Simulation summary

crystal, space group, case, theory, remark, result, experiment
TiPd2In, P4/mmm, -, HISS, -, theoretical electronic band gap 0.0 eV, -
BeTe, "P-3m1, trigonal", -, rev-vdW-DF2, -, average volume per atom 24 Å³ per atom, -
Cd6Te5Se, Cm, -, DFT (PBEsol), -, average volume per atom 33 Å³ per atom, -
SnWNbP, "Imm2, orthorhombic", -, r²SCAN+D3(BJ)-ATM, -, theoretical electronic band gap 0.0 eV, -
AlB2As3, I-4m2, at 2.5 GPa, MVS, -, theoretical electronic band gap 1.1 eV, -
Sc6Ca4O13, "I-43m, cubic", -, DFT-LDA, doubtful: it includes the strain energy of another functional's geometry, heat of formation -3.5 eV atom⁻¹, -
NiAs-type RhBi, P63/mmc, -, r2SCAN meta-GGA, -, electronic density of states near the Fermi level (within about 0.2 eV) 0.579 states/eV per atom; mean Fermi velocity ⟨vF⟩ 6.677 10⁵ m/s, -
Ru3W, "Pm-3m, cubic", -, DFT (PBEsol), -, ρ(300 K) 10 μΩ-cm, -
RhNaS2, "P-3m1, trigonal", -, vdW-DF-cx, -, theoretical electronic band gap 0.9 eV, -
SeO2, Ama2, -, DFT (PBEsol), -, density 4.168 g cm⁻³; ⟨dNN⟩ 1.695 Å; unit-cell parameter a 5.097 Å; b-axis length 7.359 Å; c lattice constant 4.714 Å; mean Se-site bond distance (CN = 3) 1.754 Å, "SeO2 (downeyite, P42/mbc): density = 4.161 g/cm³ (X-ray)"
SrPdNi4, P-6m2, -, DFT (PBEsol), -, electronic density of states near the Fermi level (within about 0.2 eV) 1.144 states/eV per atom; spin polarisation in the vicinity of the Fermi level -46.78 %; Voigt–Reuss–Hill shear modulus 57.41 GPa; Hill-averaged Young's modulus 149.7 GPa; C11 180.9 GPa; C12 83.85 GPa, -
TlLaS2, "R3m, rhombohedral", -, PET-OMAD-S (machine-learned potential), -, C44 15.46 GPa; Poisson's ratio νH in the Hill approximation 0.367; longitudinal wave velocity of the polycrystalline aggregate 3.227 km s⁻¹; shear sound speed (polycrystalline) 1.479 km s⁻¹; θD^el 163.7 K, -